Simulation summary

VSb(PO<sub>4</sub>)<sub>2</sub> (P2<sub>1</sub>/m, No. 11) by r2SCAN+U -> V spin moment magnitude (with SOC) 1.55 μ_B
Zn<sub>2</sub>OS (I-42d, No. 122) by r2SCAN meta-GGA -> band-gap shift per unit pressure 31.9 meV/GPa, calculated bandgap volume deformation potential α<sub>V</sub> -3.45 eV, calculated slope of the minimum direct gap vs. ln(V/V<sub>0</sub>) -3.45 eV, bulk modulus of elasticity 108 GPa